First-principles data

r2SCAN+U run on CuNi3O4 (Cmmm) finished: bulk/shear modulus ratio = 2.17, longitudinal speed of sound = 6.82 km/s, transverse speed of sound = 3.64 km/s, average sound velocity = 4.07 km/s, Debye temperature θD = 577 K, minimum lattice contribution to the thermal conductivity = 1.8 W/(m·K)
r2SCAN+rVV10 run on orthorhombic AgGaTeSe (I212121) finished: bulk/shear modulus ratio = 3.33, longitudinal speed of sound = 3.53 km/s, transverse speed of sound = 1.64 km/s, average sound velocity = 1.84 km/s, Debye temperature θD = 182 K, minimum lattice contribution to the thermal conductivity = 0.42 W/(m·K)
DFT (r2SCAN) run on rhombohedral Hf2MnFe3 (R-3m) (remark: metallic, and in good metals electrons carry most of the heat) finished: bulk/shear modulus ratio = 1.63, longitudinal speed of sound = 4.97 km/s, transverse speed of sound = 2.89 km/s, average sound velocity = 3.20 km/s, Debye temperature θD = 390 K, minimum lattice contribution to the thermal conductivity = 1.0 W/(m·K)
DFT (r2SCAN) run on tetragonal ErSi2 (remark: metallic, and in good metals electrons carry most of the heat) finished: bulk/shear modulus ratio = 2.88, longitudinal speed of sound = 4.60 km/s, transverse speed of sound = 2.24 km/s, average sound velocity = 2.51 km/s, Debye temperature θD = 282 K, minimum lattice contribution to the thermal conductivity = 0.72 W/(m·K)
DFT (r2SCAN) run on orthorhombic Mg2Pd3Ag (Cmmm) (remark: metallic, and in good metals electrons carry most of the heat) finished: bulk/shear modulus ratio = 2.82, longitudinal speed of sound = 4.56 km/s, transverse speed of sound = 2.24 km/s, average sound velocity = 2.51 km/s, Debye temperature θD = 298 K, minimum lattice contribution to the thermal conductivity = 0.80 W/(m·K)
DFT (r2SCAN) run on Ba2Sr6Ag (Fm-3m) (remark: metallic, and in good metals electrons carry most of the heat) finished: bulk/shear modulus ratio = 2.11, longitudinal speed of sound = 2.58 km/s, transverse speed of sound = 1.39 km/s, average sound velocity = 1.55 km/s, Debye temperature θD = 121 K, minimum lattice contribution to the thermal conductivity = 0.21 W/(m·K)
r2SCAN+rVV10 run on monoclinic CaLa2Te4 (P2/m) finished: bulk/shear modulus ratio = 1.64, longitudinal speed of sound = 3.39 km/s, transverse speed of sound = 1.97 km/s, average sound velocity = 2.18 km/s, Debye temperature θD = 194 K, minimum lattice contribution to the thermal conductivity = 0.36 W/(m·K)
DFT (r2SCAN) run on monoclinic SrMg11Pd (C2/m) (remark: metallic, and in good metals electrons carry most of the heat) finished: bulk/shear modulus ratio = 2.16, longitudinal speed of sound = 5.10 km/s, transverse speed of sound = 2.73 km/s, average sound velocity = 3.05 km/s, Debye temperature θD = 318 K, minimum lattice contribution to the thermal conductivity = 0.72 W/(m·K)